Calculated properties

A surface Ti atom (bonded to 5 N, and to Cl of the adsorbate; level with the adsorbate-free surface's top heavy atom) beside reacted SiMe3Cl (split into C3H9Si (on N and Ti) and Cl (on Ti)) on bare TiN(100) surface (θ = 0.86 nm⁻²) was studied in r²SCAN ΔSCF on r²SCAN+rVV10 geometries (remark: its lab check passed, but had no case like this; its calibration, in a metal, may not carry over; other products may be lower), where its BE(Ti 2p3/2) relative to the Fermi edge with single-line experimental calibration equals 455.14 eV.
Within RPBE ΔSCF on r²SCAN+rVV10 geometries, a surface Ti atom (bonded to H and 7 Si, and to Si of the adsorbate; 0.1 Å above the adsorbate-free surface's top heavy atom) beside intact adsorbed SiH4 on pristine (001) facet of C54-type TiSi₂ (θ = 0.64 nm⁻²) (remark: its lab check passed, but had no case like this; the thin slab distorts; the surface is metastable, as it has a lower form; its calibration, in a metal, may not carry over) is found to have a BE(Ti 2p3/2) relative to the Fermi edge with single-line experimental calibration of 453.89 eV.